monoclinic ordered In0.5Al0.5Se (C2/c, monoclinic), valence-band holes | r2SCAN with spin–orbit coupling (remark: The undoped crystal's own electrons and holes change the coefficient by 10 μV/K or more up to 10¹⁸ per cm³ at 600 K and up to 10¹⁹ at 900 K, and the second set's often at heavier doping and lower temperature too. Those values, of which some even have their sign reversed, hang on the gap, and on giving electrons and holes the same relaxation time. r2SCAN usually makes a gap too narrow. HSE06 gives these bands a gap of 0.56 eV) | thermoelectric power (TEP) at 900 K with doping of 1e+18 per cubic centimetre: -41 μV/K | thermoelectric power (TEP) at 900 K with doping of 1e+19 per cubic centimetre: 221 μV/K | thermoelectric power (TEP) at 900 K with doping of 1e+20 per cubic centimetre: 222 μV/K | thermoelectric power (TEP) at 900 K with doping of 1e+21 per cubic centimetre: 87 μV/K
GaAlO3 (Pna21), holes | r2SCAN with spin–orbit coupling (remark: The holes are so heavy that they may hop rather than move in bands, which the calculation assumes) | thermoelectric power (TEP) at 900 K with doping of 1e+18 per cubic centimetre: 867 μV/K | thermoelectric power (TEP) at 900 K with doping of 1e+19 per cubic centimetre: 669 μV/K | thermoelectric power (TEP) at 900 K with doping of 1e+20 per cubic centimetre: 470 μV/K | thermoelectric power (TEP) at 900 K with doping of 1e+21 per cubic centimetre: 272 μV/K
orthorhombic lead cadmium oxide PbCdO3 (Pnma, orthorhombic), free carriers (electrons) | r2SCAN with spin–orbit coupling (remark: The undoped crystal's own electrons and holes change the coefficient by 10 μV/K or more up to 10¹⁸ per cm³ at 300 K, up to 10¹⁹ at 600 K and up to 10¹⁹ at 900 K, and the second set's often at heavier doping and lower temperature too. Those values hang on the gap, and on giving electrons and holes the same relaxation time. r2SCAN usually makes a gap too narrow. HSE06 gives these bands a gap of 0.80 eV) | thermoelectric power (TEP) at 900 K with doping of 1e+18 per cubic centimetre: -107 μV/K | thermoelectric power (TEP) at 900 K with doping of 1e+19 per cubic centimetre: -105 μV/K | thermoelectric power (TEP) at 900 K with doping of 1e+20 per cubic centimetre: -69 μV/K
Bi4Nb2O11 (P-1), electrons | r2SCAN with spin–orbit coupling | thermoelectric power (TEP) at 900 K with doping of 1e+18 per cubic centimetre: -712 μV/K | thermoelectric power (TEP) at 900 K with doping of 1e+19 per cubic centimetre: -514 μV/K | thermoelectric power (TEP) at 900 K with doping of 1e+20 per cubic centimetre: -315 μV/K | thermoelectric power (TEP) at 900 K with doping of 1e+21 per cubic centimetre: -114 μV/K
hexagonal sodium barium phosphide NaBaP (P-62m, hexagonal), valence-band holes | HSE06 with spin–orbit coupling | thermoelectric power (TEP) at 900 K with doping of 1e+18 per cubic centimetre: 649 μV/K | thermoelectric power (TEP) at 900 K with doping of 1e+19 per cubic centimetre: 452 μV/K | thermoelectric power (TEP) at 900 K with doping of 1e+20 per cubic centimetre: 272 μV/K | thermoelectric power (TEP) at 900 K with doping of 1e+21 per cubic centimetre: 153 μV/K
trigonal lutetium oxysulphide (Lu2O2S) (P-3m1, trigonal), valence-band holes | r2SCAN with spin–orbit coupling | thermoelectric power (TEP) at 900 K with doping of 1e+18 per cubic centimetre: 728 μV/K | thermoelectric power (TEP) at 900 K with doping of 1e+19 per cubic centimetre: 530 μV/K | thermoelectric power (TEP) at 900 K with doping of 1e+20 per cubic centimetre: 333 μV/K | thermoelectric power (TEP) at 900 K with doping of 1e+21 per cubic centimetre: 143 μV/K
orthorhombic lithium strontium arsenide LiSrAs (Pnma, orthorhombic), free carriers (electrons) | r2SCAN with spin–orbit coupling | thermoelectric power (TEP) at 900 K with doping of 1e+18 per cubic centimetre: -668 μV/K | thermoelectric power (TEP) at 900 K with doping of 1e+19 per cubic centimetre: -471 μV/K | thermoelectric power (TEP) at 900 K with doping of 1e+20 per cubic centimetre: -282 μV/K | thermoelectric power (TEP) at 900 K with doping of 1e+21 per cubic centimetre: -125 μV/K
monoclinic strontium thiocyanate (Sr(SCN)2) (C2/c, monoclinic), free carriers (electrons) | HSE06 with spin–orbit coupling | thermoelectric power (TEP) at 900 K with doping of 1e+18 per cubic centimetre: -790 μV/K | thermoelectric power (TEP) at 900 K with doping of 1e+19 per cubic centimetre: -592 μV/K | thermoelectric power (TEP) at 900 K with doping of 1e+20 per cubic centimetre: -394 μV/K | thermoelectric power (TEP) at 900 K with doping of 1e+21 per cubic centimetre: -193 μV/K
G-La2Si2O7 (P21/c), electrons | r2SCAN with spin–orbit coupling (remark: The electrons are so heavy that they may hop rather than move in bands, which the calculation assumes) | thermoelectric power (TEP) at 900 K with doping of 1e+18 per cubic centimetre: -871 μV/K | thermoelectric power (TEP) at 900 K with doping of 1e+19 per cubic centimetre: -673 μV/K | thermoelectric power (TEP) at 900 K with doping of 1e+20 per cubic centimetre: -474 μV/K | thermoelectric power (TEP) at 900 K with doping of 1e+21 per cubic centimetre: -276 μV/K
Ca2LaSbO6 (P21/c), holes | r2SCAN with spin–orbit coupling | thermoelectric power (TEP) at 900 K with doping of 1e+18 per cubic centimetre: 813 μV/K | thermoelectric power (TEP) at 900 K with doping of 1e+19 per cubic centimetre: 615 μV/K | thermoelectric power (TEP) at 900 K with doping of 1e+20 per cubic centimetre: 417 μV/K | thermoelectric power (TEP) at 900 K with doping of 1e+21 per cubic centimetre: 224 μV/K
monoclinic Ba2 Ge1 Se2 Te2 (P2_1/m, monoclinic), valence-band holes | HSE06 with spin–orbit coupling | thermoelectric power (TEP) at 900 K with doping of 1e+18 per cubic centimetre: 575 μV/K | thermoelectric power (TEP) at 900 K with doping of 1e+19 per cubic centimetre: 379 μV/K | thermoelectric power (TEP) at 900 K with doping of 1e+20 per cubic centimetre: 195 μV/K | thermoelectric power (TEP) at 900 K with doping of 1e+21 per cubic centimetre: 64 μV/K
monoclinic ordered CaSe0.2S0.8 (C2/m, monoclinic), valence-band holes | r2SCAN with spin–orbit coupling | thermoelectric power (TEP) at 900 K with doping of 1e+18 per cubic centimetre: 676 μV/K | thermoelectric power (TEP) at 900 K with doping of 1e+19 per cubic centimetre: 479 μV/K | thermoelectric power (TEP) at 900 K with doping of 1e+20 per cubic centimetre: 287 μV/K | thermoelectric power (TEP) at 900 K with doping of 1e+21 per cubic centimetre: 127 μV/K
monoclinic Cd1 P1 Sb1 Sn1 (Cc, monoclinic), valence-band holes | r2SCAN with spin–orbit coupling (remark: The undoped crystal's own electrons and holes change the coefficient by 10 μV/K or more up to 10¹⁸ per cm³ at 600 K and up to 10¹⁹ at 900 K, and the second set's often at heavier doping and lower temperature too. Those values, of which some even have their sign reversed, hang on the gap, and on giving electrons and holes the same relaxation time. r2SCAN usually makes a gap too narrow. HSE06 gives these bands a gap of 0.56 eV) | thermoelectric power (TEP) at 900 K with doping of 1e+18 per cubic centimetre: -78 μV/K | thermoelectric power (TEP) at 900 K with doping of 1e+19 per cubic centimetre: 272 μV/K | thermoelectric power (TEP) at 900 K with doping of 1e+20 per cubic centimetre: 232 μV/K | thermoelectric power (TEP) at 900 K with doping of 1e+21 per cubic centimetre: 103 μV/K
HgCd3Te4 (P-43m), electrons | HSE06 with spin–orbit coupling | thermoelectric power (TEP) at 900 K with doping of 1e+18 per cubic centimetre: -316 μV/K | thermoelectric power (TEP) at 900 K with doping of 1e+19 per cubic centimetre: -149 μV/K
orthorhombic rubidium copper vanadium sulfide Rb2CuVS4 (Fddd, orthorhombic), valence-band holes | HSE06 with spin–orbit coupling | thermoelectric power (TEP) at 900 K with doping of 1e+18 per cubic centimetre: 799 μV/K | thermoelectric power (TEP) at 900 K with doping of 1e+19 per cubic centimetre: 600 μV/K | thermoelectric power (TEP) at 900 K with doping of 1e+20 per cubic centimetre: 402 μV/K | thermoelectric power (TEP) at 900 K with doping of 1e+21 per cubic centimetre: 205 μV/K
tetragonal titanium nickel bismuth antimonide Ti3Ni4Bi2Sb2 (I-42m, tetragonal), free carriers (electrons) | r2SCAN with spin–orbit coupling (remark: The undoped crystal's own electrons and holes change the coefficient by 10 μV/K or more up to 10¹⁹ per cm³ at 600 K and up to 10²⁰ at 900 K, and the second set's often at heavier doping and lower temperature too. Those values hang on the gap, and on giving electrons and holes the same relaxation time. HSE06 gives these bands a gap of 0.63 eV) | thermoelectric power (TEP) at 900 K with doping of 1e+18 per cubic centimetre: -54 μV/K | thermoelectric power (TEP) at 900 K with doping of 1e+19 per cubic centimetre: -187 μV/K | thermoelectric power (TEP) at 900 K with doping of 1e+20 per cubic centimetre: -351 μV/K | thermoelectric power (TEP) at 900 K with doping of 1e+21 per cubic centimetre: -182 μV/K
CaSc2Te4 (P2/m), electrons | HSE06 with spin–orbit coupling | thermoelectric power (TEP) at 900 K with doping of 1e+18 per cubic centimetre: -116 μV/K | thermoelectric power (TEP) at 900 K with doping of 1e+19 per cubic centimetre: -398 μV/K | thermoelectric power (TEP) at 900 K with doping of 1e+20 per cubic centimetre: -246 μV/K | thermoelectric power (TEP) at 900 K with doping of 1e+21 per cubic centimetre: -99 μV/K
tetragonal barium calcium bismuth selenide Ba2Ca2Bi2Se (I4/mmm, tetragonal), valence-band holes | HSE06 with spin–orbit coupling | thermoelectric power (TEP) at 900 K with doping of 1e+18 per cubic centimetre: 96 μV/K | thermoelectric power (TEP) at 900 K with doping of 1e+19 per cubic centimetre: 310 μV/K | thermoelectric power (TEP) at 900 K with doping of 1e+20 per cubic centimetre: 173 μV/K | thermoelectric power (TEP) at 900 K with doping of 1e+21 per cubic centimetre: 44 μV/K
hexagonal Ba3 C3 Co1 N3 (P6_3/m, hexagonal), free carriers (electrons) | r2SCAN with spin–orbit coupling (remark: The undoped crystal's own electrons and holes change the coefficient by 10 μV/K or more up to 10¹⁸ per cm³ at 600 K and up to 10¹⁹ at 900 K, and the second set's often at heavier doping and lower temperature too. Those values hang on the gap, and on giving electrons and holes the same relaxation time. r2SCAN usually makes a gap too narrow. HSE06 gives these bands a gap of 1.18 eV) | thermoelectric power (TEP) at 900 K with doping of 1e+18 per cubic centimetre: -160 μV/K | thermoelectric power (TEP) at 900 K with doping of 1e+19 per cubic centimetre: -396 μV/K | thermoelectric power (TEP) at 900 K with doping of 1e+20 per cubic centimetre: -255 μV/K | thermoelectric power (TEP) at 900 K with doping of 1e+21 per cubic centimetre: -111 μV/K
orthorhombic Br1 Cl1 Sn1 (Pnma, orthorhombic), free carriers (electrons) | HSE06 with spin–orbit coupling | thermoelectric power (TEP) at 900 K with doping of 1e+18 per cubic centimetre: -669 μV/K | thermoelectric power (TEP) at 900 K with doping of 1e+19 per cubic centimetre: -471 μV/K | thermoelectric power (TEP) at 900 K with doping of 1e+20 per cubic centimetre: -274 μV/K | thermoelectric power (TEP) at 900 K with doping of 1e+21 per cubic centimetre: -97 μV/K
Zn2GaPN4 (I-4), electrons | HSE06 with spin–orbit coupling | thermoelectric power (TEP) at 900 K with doping of 1e+18 per cubic centimetre: -488 μV/K | thermoelectric power (TEP) at 900 K with doping of 1e+19 per cubic centimetre: -293 μV/K | thermoelectric power (TEP) at 900 K with doping of 1e+20 per cubic centimetre: -122 μV/K
orthorhombic cesium gold sulfide CsAuS (Cmcm, orthorhombic), valence-band holes | HSE06 with spin–orbit coupling | thermoelectric power (TEP) at 900 K with doping of 1e+18 per cubic centimetre: 703 μV/K | thermoelectric power (TEP) at 900 K with doping of 1e+19 per cubic centimetre: 505 μV/K | thermoelectric power (TEP) at 900 K with doping of 1e+20 per cubic centimetre: 311 μV/K | thermoelectric power (TEP) at 900 K with doping of 1e+21 per cubic centimetre: 142 μV/K
rhombohedral potassium hexafluoroaurate(V) (KAuF6) (R-3m, rhombohedral), valence-band holes | r2SCAN with spin–orbit coupling (remark: The holes are so heavy that they may hop rather than move in bands, which the calculation assumes) | thermoelectric power (TEP) at 900 K with doping of 1e+18 per cubic centimetre: 845 μV/K | thermoelectric power (TEP) at 900 K with doping of 1e+19 per cubic centimetre: 646 μV/K | thermoelectric power (TEP) at 900 K with doping of 1e+20 per cubic centimetre: 448 μV/K | thermoelectric power (TEP) at 900 K with doping of 1e+21 per cubic centimetre: 245 μV/K
half-Heusler ZrRhBi, valence-band holes | HSE06 with spin–orbit coupling | thermoelectric power (TEP) at 900 K with doping of 1e+18 per cubic centimetre: 643 μV/K | thermoelectric power (TEP) at 900 K with doping of 1e+19 per cubic centimetre: 460 μV/K | thermoelectric power (TEP) at 900 K with doping of 1e+20 per cubic centimetre: 269 μV/K | thermoelectric power (TEP) at 900 K with doping of 1e+21 per cubic centimetre: 118 μV/K